Crystal; Space group; System; Functional; Remark; Result
missing O atom with H added, near the boundary of amorphous HfO2 on amorphous InGaZn4O7; -; at a depth of 0.9 Å in amorphous InGaZn4O7 from interface 2; r2SCAN; "one site in one model; the passivant doesn't stay bonded at the defect; includes a wider rearrangement of the stack; not checked against measurements"; binding energy (positive if bound) relative to a free H atom (charge +1 before and after) 3.78 eV
reaction Ti(NH2)CpCl3* → Ti(HCl)Cp(NH)Cl2* on N/Ti-terminated TiN(100); -; -; harmonic transition-state theory on rev-vdW-DF2; "this method missed its lab check on barriers; no saddle, and the path may rise further; a reactant or product has no intact minimum"; "log10 of the forward rate constant in s⁻¹ (200 °C) -9.4; log10 of the forward rate constant in s⁻¹ (300 °C) -5.3; log10 of the forward rate constant in s⁻¹ (400 °C) -2.4"
a-TiO2 slab with 4.1 surface OH per nm²; -; "TiCl4 adsorbed on a full inhibitor layer of bis(dimethylamino)dimethylsilane (bound by SiMe2(NMe2)2 + H* → SiC4H12N* + C2H7N; 2.0 per nm²), less one molecule per cell,, lateral cell area: 1.46 nm²"; transition-state theory on optB88-vdW//r2SCAN+rVV10; "not checked against measurements; one patch of a glass that a learned potential made; with estimated vibrations"; "Arrhenius activation energy of molecular desorption (250 °C) 1.07 eV; log10 of the rate constant of molecular desorption in s⁻¹ (150 °C) 4.3; log10 of the rate constant of molecular desorption in s⁻¹ (250 °C) 6.8; log10 of the rate constant of molecular desorption in s⁻¹ (350 °C) 8.4"
LaOs2Si2; I4/mmm; r2SCAN lattice parameters and atomic positions; r2SCAN + SOC; -; mean Fermi velocity 5.42 ×10⁵ m/s
amorphous 2:1:1 indium-gallium-zinc oxide; -; "O atom (bonded to 1 In, 1 Ga and 1 Zn; 2.72 Å from the defect) at an O vacancy (charge +2; the missing O was bonded to 3 In and 1 Zn; nearest metals In at 2.1 Å, In at 2.4 Å, Zn at 2.5 Å, In at 2.8 Å and Zn at 3.1 Å)"; r2SCAN; "such values missed their lab check; a learned potential made the glass; includes a lasting rearrangement of the glass"; "quadrupole coupling C_Q of ¹⁷O 5.05 MHz; field-gradient asymmetry η 0.27"
glassy ZrSiO4; -; reaction Si-O + H2O → Si-OH + H-O of one molecule with one Si-O bond, for one 1.67 Å Si–O bond chosen for a low-energy transition state, attacked Si bonded to 4 O, leaving O bonded to 1 Si and 2 Zr at 98° and 105° to that bond; r2SCAN+rVV10; a learned potential made the glass; zero-point correction to the reaction energy (from the free gas and the empty glass) 0.11 eV
gas-phase reaction GeCl3(NiPr2) → GeCl3(NHiPr) + propene; -; -; ωB97M(2)//PBE0-D3(BJ); not checked against measurements; reaction enthalpy at 298 K 67.1 kJ/mol
wurtzite Al0.75Sc0.25N with 16.7% Y on the cation sublattice; -; (0001) epitaxial film, biaxial strain of -2%, alloy modelled by one Al28Sc12Y8N48 SQS, spatially uniform P reversal passing through hexagonal BN-like layers; r2SCAN; -; spontaneous polarization (half the charge switched along c) 113.3 μC/cm²
α-cristobalite SiO2 (101) with silanol number αOH = 4.9 nm⁻² (single silanols); -; "C atom (in C2F3O2; bonded to 2 O and C) of the adsorbed product of the step OH* + CF3COOH → O2CCF3* + H2O, adsorbed at an areal density of 0.61/nm²"; HSE06 ΔSCF on r2SCAN+rVV10 geometries; "its lab check passed, but had no case like this; the product may have lower forms; less sure, as electrons probably drifted into a level that the hole pulls down"; core-level C 1s binding energy (from the vacuum level of the adsorbate-free surface, calibrated to one measured line) 295.92 eV
Cl/Si(100)-(2×1) (two Cl per dimer, one on each atom); -; recoil ejection of Cl from the surface, kick 50° from the outward normal at a random open azimuth to the Cl atom, which has 1 Cl-Si bond to the surface and is outermost, 1.18 nm² cell at 0 K, one trajectory after a recoil of 5.899 eV; r2SCAN molecular dynamics; -; kinetic energy of the Cl along the normal (at 193.04 fs) 0.43 eV
4H-carborundum; P63mc; iron substitutional on silicon, 4H polytype, charge 0, spin 2, on the hexagonal site of Si, about Cs symmetry, nucleus: Fe with 4 C at 1.98 Å, part of the defect and with the most spin; HSE06; -; "net spin on the atom (in its Voronoi cell) 3.647 electrons; net s spin on the atom (in its PAW sphere) 0.024 electrons; net p spin on the atom (in its PAW sphere) 0.091 electrons; net d spin on the atom (in its PAW sphere) 3.407 electrons"
wurtzite Ga0.75Sc0.25N with 4.17% La on the cation sublattice; -; fully relaxed, single Ga34Sc12La2N48 SQS; LDA; not checked against measurements; "static permittivity perpendicular to c (at fixed strain) 11.51; static permittivity along c (at fixed strain) 14.21"